the Σ65 (970)[001] symmetric tilt grain boundary in bcc Mo by RPBE (remark: the same calculation in r2SCAN missed its lab check) => grain boundary formation energy 1.378 J m-2
Σ5 (110)/(7-10)[001] asymmetric tilt grain boundary in bcc Nb by RPBE (remark: the same calculation in r2SCAN missed its lab check; may depend on the cell's size) => grain boundary formation energy 1.246 J m-2
Σ73 (830)[001] symmetric tilt grain boundary in fcc Cu by r2SCAN (remark: this method missed its lab check) => GBE 1.052 J m-2, ΔV/A 0.32 Å
hcp Ru asymmetric GB, 72°, (13 -9 -4 1)/(-12 5 7 9) by RPBE (remark: not checked against measurements) => GBE 1.92 J m-2
symmetrical Σ83 tilt boundary in f.c.c. iridium with boundary plane (119) and misorientation axis [1-10] by PBEsol (remark: the same calculation in r2SCAN missed its lab check) => grain boundary formation energy 1.898 J m-2
asymmetric 48.9° grain boundary (1 -4 0)/(-10 -2 7) (Σ51) in fcc Rh by r2SCAN (remark: not checked against measurements) => GBE 1.63 J m-2
CSL Σ3 asymmetric tilt grain boundary (55-7)/(-1-13), common axis [1-10], in fcc aluminum by RPBE (remark: the same calculation in r2SCAN missed its lab check; a lower structure may exist) => grain boundary formation energy 0.375 J m-2
the asymmetric 27.8° grain boundary (2 -8 7)/(-10 4 1) (Σ13) in bcc W by RPBE (remark: not checked against measurements) => GBE 2.53 J m-2
the Σ21 (111) twist grain boundary in fcc Au by PBEsol (remark: the same calculation in r2SCAN missed its lab check; sensitive to the k-points) => grain boundary formation energy 0.213 J m-2
asymmetric 21.8° grain boundary (1 -5 3)/(1 -17 5) (Σ21) in CsCl-type RuAl by r2SCAN (remark: not checked against measurements; a lower structure may exist) => GBE 1.72 J m-2
the Σ3 (112)[1-10] symmetric tilt grain boundary in rock-salt MgO by r2SCAN (remark: not checked against measurements) => grain boundary formation energy 2.216 J m-2, ΔV/A 0.71 Å
Σ31 (651)[-111] symmetric tilt grain boundary in CsCl-type NiAl by r2SCAN (remark: not checked against measurements; a lower structure may exist; may depend on the cell's size) => GBE 1.191 J m-2, ΔV/A 0.18 Å